DFT results

## Rb₃KGa₄H₄ (rubidium potassium gallium hydride) [Pm]
DFT-r2SCAN results
remark: doubtful
nearest-neighbor distance averaged over all atoms: 2.069 angstrom

## Au$_{5}$Cu$_{4}$ (001) [I4/mmm], slab thickness = 7.3 Å
DFT-r2SCAN results
nearest-neighbor distance averaged over all atoms: 2.566 angstrom
film thickness measured between the outermost atomic centers: 5.353 angstrom
smallest interatomic separation: 2.485 angstrom

## RbIO2F2 [Pca21], (100) surface, 8.4 Å film
DFT-HSE06 results
nearest-neighbor distance averaged over all atoms: 2.031 angstrom
film thickness measured between the outermost atomic centers: 7.467 angstrom
smallest interatomic separation: 1.759 angstrom

## AlIn$_{4}$N$_{5}$ (100) [I$\bar{4}$m2], slab thickness = 3.4 Å
DFT-HSE06 results
nearest-neighbor distance averaged over all atoms: 1.964 angstrom
film thickness measured between the outermost atomic centers: 7.772 angstrom
smallest interatomic separation: 1.781 angstrom

## CaYRh2 [P4/mmm], (110) surface, 7.1 Å film
DFT-r2SCAN results
nearest-neighbor distance averaged over all atoms: 2.856 angstrom
film thickness measured between the outermost atomic centers: 5.103 angstrom
smallest interatomic separation: 2.731 angstrom

## Sc$_{2}$SiTe (10$\bar{1}$0) [R$\bar{3}$m], slab thickness = 4.5 Å
DFT-r2SCAN results
nearest-neighbor distance averaged over all atoms: 2.702 angstrom
film thickness measured between the outermost atomic centers: 3.356 angstrom
smallest interatomic separation: 2.353 angstrom

## LaIrGe2Si [I4mm], (100) surface, 4.4 Å film
DFT-r2SCAN results
nearest-neighbor distance averaged over all atoms: 2.560 angstrom
film thickness measured between the outermost atomic centers: 2.770 angstrom
smallest interatomic separation: 2.355 angstrom

## HgMg$_{2}$S$_{4}$Zn (100) [I$\bar{4}$2m], slab thickness = 14.2 Å
DFT-HSE06 results
nearest-neighbor distance averaged over all atoms: 2.423 angstrom
film thickness measured between the outermost atomic centers: 15.10 angstrom
smallest interatomic separation: 2.120 angstrom

## CSY$_{2}$ (11$\bar{2}$0) [P6$_{3}$/mmc], slab thickness = 3.7 Å
DFT-HSE06 results
nearest-neighbor distance averaged over all atoms: 2.356 angstrom
film thickness measured between the outermost atomic centers: 2.111 angstrom
smallest interatomic separation: 2.221 angstrom

## C$_{3}$Cr$_{2}$Ta$_{2}$ (001) [C2/m], slab thickness = 9.7 Å
DFT-PBEsol results
nearest-neighbor distance averaged over all atoms: 1.972 angstrom
film thickness measured between the outermost atomic centers: 7.924 angstrom
smallest interatomic separation: 1.848 angstrom

## BaInRh$_{2}$ (10$\bar{1}$0) [R$\bar{3}$m], slab thickness = 4.0 Å
DFT-r2SCAN results
nearest-neighbor distance averaged over all atoms: 2.679 angstrom
film thickness measured between the outermost atomic centers: 3.357 angstrom
smallest interatomic separation: 2.462 angstrom

## Ga$_{4}$LaTi$_{2}$ (100) [I4/mmm], slab thickness = 10.3 Å
DFT-r2SCAN results
nearest-neighbor distance averaged over all atoms: 2.731 angstrom
film thickness measured between the outermost atomic centers: 9.330 angstrom
smallest interatomic separation: 2.607 angstrom

## V2MoGe6 [C222], (001) surface, 6.6 Å film
DFT-PBEsol results
nearest-neighbor distance averaged over all atoms: 2.576 angstrom
film thickness measured between the outermost atomic centers: 4.668 angstrom
smallest interatomic separation: 2.492 angstrom

## CrIr$_{3}$ (100) [Pmmn], slab thickness = 8.5 Å
DFT-r2SCAN results
nearest-neighbor distance averaged over all atoms: 2.622 angstrom
film thickness measured between the outermost atomic centers: 6.448 angstrom
smallest interatomic separation: 2.597 angstrom

## Al$_{6}$Cu$_{2}$NiPt (010) [Cm], slab thickness = 8.3 Å
DFT-r2SCAN results
nearest-neighbor distance averaged over all atoms: 2.430 angstrom
film thickness measured between the outermost atomic centers: 6.380 angstrom
smallest interatomic separation: 2.329 angstrom

## Au$_{2}$Ga$_{5}$ (001) [C2/c], slab thickness = 9.8 Å
DFT-PBEsol results
nearest-neighbor distance averaged over all atoms: 2.564 angstrom
film thickness measured between the outermost atomic centers: 8.062 angstrom
smallest interatomic separation: 2.514 angstrom